DFT results

According to LDA, a neutral N-site vacancy (6-fold site) in Ca3MnN3 (space group Cmcm) (56 atoms per supercell) (remark: doubtful) has a total spin magnetic moment of the cell of 0.989 Bohr magnetons.

According to r2SCAN, the VW2GeSi5(110) surface (space group I4mm) (6.8 Å thin film) has a WF of 4.28 eV.

According to SevenNet-l3i5 (machine-learned potential), PtTe5 (space group P2/m) (remark: without LO-TO splitting) has a highest-frequency Γ mode without LO–TO splitting of 136 cm⁻¹.

According to rVV10, Cu substituting for Mo in A15 Mo3Si (space group Pm-3n) (1 in 24) (remark: doubtful: it includes the strain energy of another functional's geometry) has a ΔE_sub of 1.76 eV.